First-principles data

amorphous InGaZnO4, Zn atom (bonded to 5 O; 2.40 Å from the defect) at interstitial H (charge +1; as a hydroxyl; nearest metals Zn at 2.2 Å, Zn at 2.4 Å, Zn at 2.7 Å, In at 2.7 Å and In at 2.9 Å) | LAK on r2SCAN geometries (remark: such values missed their lab check; a learned potential made the glass) | ⁶⁷Zn quadrupole coupling C_Q (eQV_zz/h) 21.2 MHz